Computed values

crystal & space group & system & method & remark & result \\
\hline
Ge in place of one Al atom in the top plane of the Al/Ru-terminated RuAl(110) surface & - & - & rev-vdW-DF2 & - & Ge z-coordinate relative to the top atoms of the clean slab (positive towards vacuum) 0.06 Å; Ge offset from the lattice site 0.06 Å; closest germanium–ruthenium contact distance 2.56 Å; closest germanium–aluminum contact distance 3.04 Å; net Bader charge of Ge 0.12 e; largest host-lattice atomic displacement u$_{max}$ 0.06 Å \\
orthorhombic ScSi(010) surface & Cmcm, No. 63 & outer planes as cut: Sc/Si/Si/Sc at depths of 0.0/0.6/2.2/2.7 Å, axes: 4.0 × 9.9 × 3.7 Å & optB88-vdW//rev-vdW-DF2 & not checked against measurements & surface energy per unit area 1.31 J m-2 \\
non-crystalline Si$_3$N$_4$ with 4.3 surface NH$_2$ and 4.3 surface NH per square nanometer & - & reaction N-H* + Ru(EtCp)2 → N-Ru(EtCp)* + EtCpH (Ru(EtCp)2 = bis(ethylcyclopentadienyl)ruthenium), 1.16 nm² slab cell, gas phase at 10 Pa & transition-state theory on r2SCAN+rVV10 & this method missed its lab check on sticking probabilities; a higher saddle may lie on the way; a lower path may exist; crowded by its periodic images; its edge-sharing tetrahedra may be unusually reactive; one patch of a glass that a learned potential made; the slab has a lower form & Arrhenius activation energy of the reaction from the adsorbed state at 250 °C 2.39 eV; log10 of the first-order pre-exponential factor for reaction of the adsorbed species in s⁻¹ at 250 °C 12.3; lg(k/s⁻¹) for the reaction starting from the adsorbed state, 250 °C -10.8 \\
gas-phase dissociative electron attachment e⁻ + InBr3(PMe3) → InBr2(PMe3)⁻ + Br & - & - & ωB97M-V//ωB97X-D3(BJ) & not checked against measurements & 0 K thermochemical limit for the reaction 0.83 eV \\
otherwise H-covered Ge(110) & - & band of the Ge-H stretch of GeH bonded to three Ge (2 modes per cell) at the reacting site after the step AsH3(g) → AsH2* + H* (at two bonded surface atoms (bare Ge and bare Ge)), 1.4 nm² cell & r2SCAN+rVV10 & not checked against measurements; this method's intensities are noisy on Si and Ge, and weak ones by twofold or more; the product may have lower forms & IR intensity per cell with the field normal to the surface 25 km/mol \\
Cu self-diffusion along the coincidence interface of Cu(111) with C-terminated 3C-SiC(-1-1-1) & - & near-coincidence 13:9 cell, rotated through 13.9°, SiC layer under -1.4% and -1.4% in-plane strain & RPBE & the same calculation in r2SCAN missed its lab check; an idealized interface & E$_m$(V_Cu) along [$\bar{1}$01] 0.52 eV; E$_m$(V_Cu) along [1$\bar{2}$1] 0.52 eV \\
B4-type AlN with 8.33% of its cation sites occupied by Y, columnar dopant ordering along the c axis & - & fully relaxed Al$_{44}$Y$_4$N$_{48}$ supercell & r2SCAN & the same calculation in r2SCAN+rVV10 missed its lab check & electronic dielectric constant in the basal plane 4.46; electronic dielectric constant along [0001] 4.55 \\
adsorbate-free Ir (111) facet & - & Al atom (in C3H9AlN; bonded to N, and to 3 Ir of the surface) of reacted AlH3(NMe3) (split into C3H9AlN (on Ir) and 3 × H (on Ir)), coverage = 0.98/nm2 & PBEsol ΔSCF on r2SCAN+rVV10 geometries & not checked against measurements; other products may be lower & core-level Al 2p3/2 binding-energy shift (relative to Al bonded to 3 H and N in gaseous AlH3(NMe3), after adding the adsorbate-free surface's work function) 0.73 eV \\
initially clean TiN(100) after adsorption of 11.2 F atoms per nm² & - & reaction HF(g) → F(surface) + 1/2 H2(g), cell area 0.71 nm² & RPBE//r2SCAN+rVV10 & not checked against measurements; the slab may be too thin & mean energy of reaction for building up this coverage from zero -1.04 eV \\
diamond cubic Si & Fd$\bar{3}$m, No. 227 & chromium interstitial adjacent to a substitutional boron impurity, charge 0, spin 5/2, about C3v symmetry, nucleus: Si with 1 B at 2.16 Å, 3 Si at 2.37 to 2.46 Å and 1 Cr at 2.59 Å, 2.59 Å from the atom with the most spin, mean of 3 alike & HSE06 & the isotropic part lacks core polarization & ²⁹Si HFC A$_{xx}$ (principal value of smallest magnitude) 1.58 MHz; ²⁹Si A-tensor principal component of second-largest magnitude 6.05 MHz; largest-magnitude principal value of the ²⁹Si hyperfine tensor 6.32 MHz \\
La/Nb co-doped orthorhombic Pbcn HfO$_2$ with 3.12% La and 3.12% Nb on the cation sites & - & no applied stress, one SQS realization with cell contents Hf$_{30}$LaNbO$_{64}$ & HSE06 on r2SCAN+rVV10 geometries & not checked against measurements & calculated E$_{gap}$ (counting any defect levels) 5.12 eV \\
CH$_2$C(CH$_2$)N adsorbate on Ni-terminated δ-Ni$_2$Si(100) (lattice axes b < a < c) & - & - & rev-vdW-DF2 & this method missed its lab check & ΔE$_{form}$ with CH$_4$, NH$_3$ and H$_2$ gases as the energy reference 3.07 eV \\
elementary step cyclo[C(C(CH$_2$)(CH$_3$))CHCHC(CH$_3$)(O)CHCH]* -> cyclo[C(C(CH)(CH$_3$))CHCHC(CH$_3$)(O)CHCH]* + H* on the Ru(10$\bar{1}$1) surface & - & - & optB88-vdW//rev-vdW-DF2 & the same calculation in rev-vdW-DF2 missed its lab check & activation energy (E$_a$) relative to the adsorbed reactant state 0.72 eV \\
Cu$_2$O(100) surface bearing 5.6 bridging OH groups per nm², representing the native oxide of copper & - & reaction C4H12NOSi* + H2 → C4H13NOSi + H* at a full inhibitor layer of bis(dimethylamino)dimethylsilane (bound by SiMe2(NMe2)2 + H* → SiC4H12N* + C2H7N; 1.4 per nm²), 1.43 nm² slab cell, gas phase at 10 Pa & transition-state theory on r2SCAN+rVV10 & this method missed its lab check on layers' densities and losses & Arrhenius activation energy of the reaction from the adsorbed state at 250 °C 0.88 eV; log10 of the first-order pre-exponential factor for reaction of the adsorbed species in s⁻¹ at 250 °C 10.8; lg(k/s⁻¹) for the reaction starting from the adsorbed state, 250 °C 2.3; log10 of the rate constant of the reverse reaction in s⁻¹ at 250 °C 12.5; log10 of the reaction probability per surface collision at 250 °C -11.1 \\
tetragonal Ta$_2$Si & I4/mcm, No. 140 & chlorine incorporated on the silicon sublattice & PBEsol + defect scattering theory & not checked against measurements; spin-orbit coupling would change it & isotropic average of the dilute-limit defect resistivity per at.% 20.6 μΩ cm per at.% \\
(O$_2$)_i in low-density a-InGaZnO$_4$ (ρ = 5.24 g cm⁻³) & - & void-adjacent site where it sits as triplet O$_2$ in charge state 0, neither O bonded to a metal, E$_F$ at the CBM, relative to O$_2$ gas & DD-PBE0 & a learned potential made the glass; not checked against measurements, and a related check on crystals missed; without dispersion; one site in one model; includes a lasting rearrangement of the glass & defect formation energy, q = -1 -0.90 eV; defect formation energy, q = -2 -1.45 eV \\
wurtzite AlN & - & - & optB88-vdW//rev-vdW-DF2 & not checked against measurements & ΔH$_f$(298 K) from Al(s) and N$_2$(g, 1 bar), harmonic approximation -1.646 eV/atom \\
α-cristobalite SiO$_2$ (101) with silanol number α$_{OH}$ = 4.9 nm⁻² (single silanols) & - & F atom (bonded to Hf; one of 4 alike) of intact adsorbed HfF4, coverage = 0.61/nm2 & PBEsol ΔSCF on r2SCAN+rVV10 geometries & not checked against measurements & F 1s core-level shift with respect to Hf-bound F in gaseous HfF$_4$ -1.66 eV \\
the fourth intermediate in the aqueous cleavage of the Si-N bond of Si(NH2)3-N(SiH3)2 (a cluster model of silicon nitride) by two HF & - & 3 further explicit waters, etchant at 1 mol/L, its parts already together, associative path; at this point: adduct & B3LYP-D4/C-PCM & - & interatomic distance r(Si-N) for the bond to the departing group 2.053 Å \\
amorphous oxide of In and Ga in the atomic ratio 1:2 & - & Ga atom (neighbours O at 1.81, 1.83 and 1.84 Å; nearest metal In at 2.81 Å; 2.96 Å from the defect) at an O vacancy holding one H (charge 0; as H on metal; the missing O was bonded to 3 In and 1 Ga; nearest metals Ga at 1.8 Å, In at 2.2 Å, In at 2.4 Å, In at 2.8 Å and Ga at 3.0 Å) & HSE06 on r2SCAN geometries & not checked against measurements; a learned potential made the glass; this method's Ga and In couplings were 30 to 70% too small in two measured radicals; the isotropic part lacks core polarization; this form is never the stable one in HSE06 & isotropic hyperfine parameter for ⁶⁹Ga 934 MHz; principal hyperfine parameter A$_{ii}$(⁶⁹Ga), smallest by absolute value 873 MHz; intermediate-magnitude principal value of the ⁶⁹Ga hyperfine tensor 875 MHz; principal ⁶⁹Ga HFCC (largest in magnitude) 1053 MHz \\
amorphous Ga-Zn oxide (Ga:Zn = 1:1) & - & Zn atom (neighbours O at 1.91, 1.96, 2.06 and 2.07 Å; nearest metal Zn at 2.64 Å; 4.39 Å from the defect) at an O vacancy holding one H (charge 0; as H on metal; the missing O was bonded to 2 Ga and 2 Zn; nearest metals Ga at 1.6 Å, Ga at 1.7 Å, Zn at 2.1 Å, Zn at 2.4 Å and Zn at 2.9 Å) & r2SCAN & not checked against measurements; a learned potential made the glass; the isotropic part lacks core polarization; this form is never the stable one in HSE06 & isotropic ⁶⁷Zn hyperfine coupling constant 31.0 MHz; ⁶⁷Zn HFC tensor principal value of least magnitude 30.1 MHz; principal ⁶⁷Zn HFCC (middle in magnitude) 30.3 MHz; ⁶⁷Zn hyperfine coupling A$_{zz}$ (largest-magnitude principal value) 32.7 MHz \\
attack of HF$_2$⁻, accompanied by NH$_4$⁺, that cleaves the Ga–O bond of Ga(OH)$_2$(H$_2$O)-OGa(OH)$_2$(H$_2$O) (a molecular model of Ga$_2$O$_3$) in water & - & reactants plus 3 explicit H2O, preformed etchant complex conc. 1 M, incoming group attaches to the metal first & ωB97M-V/SMD//B3LYP-D4 & this method missed its lab check; the change with temperature is unreliable; the metal has fewer neighbors than in many solids, so may react far more easily than its film; the metal may hold too few waters; ωB97M-V's barriers on metals are below measured ones; forms with a further bridge, which can be much lower, were left out & Gibbs free energy barrier at 80 °C (largest rise from the reactants or any preceding minimum) 31.6 kJ mol⁻¹; log10 k (Eyring, per bond, k in s⁻¹, 80 °C, 1 M preassociated etchant) 8.2 \\
Al-substituted m-phase Hf$_{0.5}$Zr$_{0.5}$O$_2$ (P21/c) with an Al cation fraction of 6.25% and a compensating O-vacancy fraction of 1.56% & - & epitaxially strained to the (001) plane of the polar phase at +2% biaxial strain, in its own lowest-energy orientation, single Hf$_{15}$Zr$_{15}$Al$_2$O$_{63}$ SQS & LDA & not checked against measurements & total energy difference with respect to the Pca2_1 ferroelectric film -68.3 meV per formula unit \\
amorphous Hf2Si2O5N2 & - & reaction Si-N + H2O → Si-OH + H-N of one molecule with one Si-N bond, at the bond with the lowest transition state found & r2SCAN+rVV10 & barely checked against measurements; a learned potential made the glass; probably about 0.2 eV too low, to judge by coupled cluster on molecules; the search is unsure in glasses with a metal & reaction barrier measured from the molecule's most stable state beside the bond 0.17 eV \\
amorphous oxide of Ga and Zn in the atomic ratio 1:5 & - & Zn atom (bonded to 4 O; 3.61 Å from the defect) at interstitial H (charge -1; as H on metal; nearest metals Zn at 1.6 Å, Zn at 1.8 Å, Zn at 1.9 Å, Zn at 3.3 Å and Zn at 3.4 Å) & LAK on r2SCAN geometries & such values missed their lab check; a learned potential made the glass; usually not the lowest form at this charge & zinc-67 quadrupolar coupling C_Q 16.6 MHz \\
gaseous SbCl2I & - & name: dichloroiodoantimony & ωB97X-D3(BJ) & - & harmonic vibrational frequency of mode 1 of 6 (ascending order) 95 cm-1; harmonic vibrational frequency of mode 2 of 6 (ascending order) 108 cm-1; harmonic vibrational frequency of mode 3 of 6 (ascending order) 139 cm-1; harmonic vibrational frequency of mode 4 of 6 (ascending order) 230 cm-1; harmonic vibrational frequency of mode 5 of 6 (ascending order) 376 cm-1; harmonic vibrational frequency of mode 6 of 6 (ascending order) 390 cm-1 \\
the reaction Ti(CH3)2(Cp)* → Ti(CH3)2* + (Cp)* on Si-terminated C49-TiSi2(021) (axes a < c < b) & - & - & rev-vdW-DF2 & this method puts whole depositions too far uphill; a bond is so stretched that an adsorbate may be little more than its pieces & ΔE$_r$ (each adsorbed species calculated separately) 0.39 eV \\
c-In$_2$O$_3$ & - & fluorine interstitial adjacent to a fluorine interstitial, charge -1, spin 1/2, about C1 symmetry, nucleus: O with 4 In at 2.13 to 2.20 Å, 2.67 Å from the atom with the most spin & HSE06 & - & local p-channel spin population (PAW-sphere projection) 0.043 electrons \\
tetragonal Ru$_2$Al$_3$ & I4/mmm, No. 139 & ruthenium antisite on the aluminum site, Al (2a) site & PBEsol & - & on-site magnetic moment of the Ru point defect, component along the net moment of the supercell 1.11 μB \\
gas-phase reaction Pb(OEt)2 → PbH(OEt) + MeCHO & - & - & ωB97M(2)//PBE0-D3(BJ) & not checked against measurements & reaction enthalpy at 298 K 129.1 kJ mol⁻¹ \\
3C-SiC & - & hydrogen interstitial adjacent to a silicon vacancy, 3C polytype, charge -1, spin 1, about C3v symmetry, nucleus: Si with 4 C at 1.88 to 1.89 Å, 4.65 Å from the atom with the most spin, mean of 6 alike & PBEsol on HSE06 geometries & the isotropic part lacks core polarization & isotropic part of the ²⁹Si hyperfine tensor -1.69 MHz; anisotropic HF interaction constant b for ²⁹Si (defined by A∥ = a + 2b) -0.47 MHz \\
orthorhombic NiSi & Pnma, No. 62 & sulfur interstitial, S_Ni plus the kicked-out Ni atom, p_H$_2$S = p_H$_2$ = 1 bar, competing compounds not considered & r2SCAN & not checked against measurements & base-10 logarithm of the solid solubility of sulfur at 100 °C in atoms per matrix atom -53.4; base-10 logarithm of the solid solubility of sulfur at 400 °C in atoms per matrix atom -30.9; base-10 logarithm of the solid solubility of sulfur at 800 °C in atoms per matrix atom -20.3 \\